First-principles data

According to GGA-PBEsol, Zn$_{3}$Pt$_{7}$Pd [Cm] has a ΔH$_{f}$ of -0.29 eV/atom.

According to HSE, Mn$_{2}$Pd$_{3}$Co$_{4}$ [C2/m] (remark: doubtful: it includes the strain energy of another functional's geometry) has a ΔH$_{f}$ of -0.21 eV/atom.

According to optB86b-vdW, Y3NiZn2Al3 [P-62m] (remark: doubtful: it includes the strain energy of another functional's geometry) has a ΔH$_{f}$ of -0.57 eV/atom.

At the r2SCAN+D3(BJ)-ATM+SOC level, AuBa$_{2}$P [Fm$\bar{3}$m] shows a ΔH$_{f}$ of -1.05 eV/atom.

According to PET-MAD-S 1.6 (machine-learned potential), NbZr$_{4}$N$_{4}$ [I4/m] has a ΔH$_{f}$ of -1.74 eV/atom.

At the r2SCAN+rVV10 level, Ta10Ge5Si [I422] shows a ΔH$_{f}$ of -0.47 eV/atom.

According to GGA-PBEsol, Ca3Hg2P4 [C2/m] has a ΔH$_{f}$ of -0.74 eV/atom.

At the GGA-PBEsol level, PdNi$_{5}$Ti$_{2}$ [I4/mmm] shows a ΔH$_{f}$ of -0.49 eV/atom.